Simulation summary

We ran GAM on KAg3ZrSe4 (space group P-43m) and found that its ε_s is 6.6.
When LaTeO₃F (space group P1̄, No. 2) is calculated with r2SCAN meta-GGA, the ε_s is 8.9.
We ran r2SCAN meta-GGA on RaHfO3 (space group Pm-3m) (remark: doubtful: two programs disagree under PBEsol) and found that its ε_s is 34.9.
We ran DFT (PBEsol) on Zn₂Cd₃SSe₄ (space group Imm2, No. 44) (remark: doubtful) and found that its ε_s is 10.8.
When CdPb₅Se₆ (space group C2/m, No. 12) is calculated with DFT (PBEsol) (remark: doubtful), the ε_s is 106.8.
When orthorhombic KNbO₃ (-2.4% biaxial strain in the (001) plane) is calculated with DFT (PBEsol), the ε_s is 34.5. In experiments on unstrained KNbO3 (perovskite, Amm2), the static permittivity is 700 (298 K).
We ran DFT (PBEsol) on BeHgZnS₃ (space group Imm2, No. 44) (remark: doubtful) and found that its ε_s is 13.4.
We ran r2SCAN meta-GGA on Cs₂SrCd₂S₄ (space group C2/m, No. 12) (on the lattice of Cs2SrZn2S4) and found that its ε_s is 8.6.
When MgZn₄SeTe₄ (space group Imm2, No. 44) (on the lattice of CdZn4SeTe4) is calculated with DFT (PBEsol) (remark: doubtful), the ε_s is 10.7.
We ran DFT (PBEsol) on RbClF (space group I4/mmm, No. 139) and found that its ε_s is 8.5.
When Be₂CdZnTe₄ (space group P3m1, No. 156) is calculated with PBEsol+U, the ε_s is 9.9.
We ran DFT-LDA on La2Se3 (space group P-3m1) and found that its ε_s is 20.1.
When AgInS₂ (space group C2/m, No. 12) is calculated with r2SCAN meta-GGA, the ε_s is 10.0.
When RbMgP₃O₆ (space group R3, No. 146) is calculated with r2SCAN+D3(BJ)-ATM, the ε_s is 6.0.
When PtPbF₆ (space group R3̄, No. 148) is calculated with DFT (PBEsol), the ε_s is 8.7.
We ran DFT (PBEsol) on Rb2Ca2SbBi (space group P4mm) (-1.5% uniaxial strain along [100]) (remark: doubtful) and found that its ε_s is 11.9.
When Ca₂H₂BrI (space group P4mm, No. 99) (on the lattice of Sr2H2BrI) is calculated with DFT-LDA, the ε_s is 14.8.
We ran DFT (PBEsol) on ZnSiAsP (space group I2₁2₁2₁, No. 24) (remark: doubtful) and found that its ε_s is 13.4.
We ran DFT (PBEsol) on K2NiF4-type Ca2SiO4 (space group I4/mmm) and found that its ε_s is 16.1.
When PbCd₃S₄ (space group I4̄2m, No. 121) is calculated with r2SCAN meta-GGA, the ε_s is 10.4.
We ran r2SCAN meta-GGA on CsRbLa₂O₄ (space group P6̄m2, No. 187) (+3% biaxial strain in the (0001) plane, other dimensions held) and found that its ε_s is 26.3.
We ran DFT (PBEsol) on Mg3Zn2Se2Te3 (space group R3m) (+2% biaxial strain in the (10-10) plane) (remark: doubtful) and found that its ε_s is 9.8.
We ran DFT (PBEsol) on CdGaAlSeS₂Te (space group P1, No. 1) (on the lattice of MgGaAlSeS2Te) and found that its ε_s is 10.3.
We ran DFT (PBEsol) on Cs₅AgO₂Te (space group P4/mmm, No. 123) (remark: doubtful) and found that its ε_s is 11.1.
We ran r2SCAN+D3(BJ)-ATM on RbHS (space group P2₁/m, No. 11) (-0.75% biaxial strain in the (010) plane) and found that its ε_s is 5.6.
When LuBrI2 (space group P21/m) (on the lattice of LaBrI2) is calculated with DFT (PBEsol), the ε_s is 16.1.
When paratellurite (TeO₂) (-3% biaxial strain in the (110) plane, other dimensions held) is calculated with DFT (PBEsol), the ε_s is 30.6. When unstrained TeO2 (paratellurite, P41212) is measured, the static permittivity is 23.44 (single crystal, 300 K).
When Na₂PbSnCl₆ (space group R3, No. 146) is calculated with DFT (PBEsol), the ε_s is 19.3.
When RbCdF2Br (space group P4mm) is calculated with DFT (PBEsol), the ε_s is 5.6.
We ran DFT (PBEsol) on monoclinic CaGe₂O₅ (-3% uniaxial strain along [010]) and found that its ε_s is 12.0. Experiment gives unstrained CaGe2O5 (phase not stated) a static permittivity of 10.9 (ceramic, at 10 GHz).
We ran DFT (PBEsol) on AgZn₂AlS₄ (space group I4̄2m, No. 121) (on the lattice of NaZn2AlS4) and found that its ε_s is 9.5.
We ran r2SCAN meta-GGA on ordered MgS₀.₂Se₀.₈ (space group I4/mmm, No. 139) (+0.75% biaxial strain in the (001) plane) and found that its ε_s is 20.1.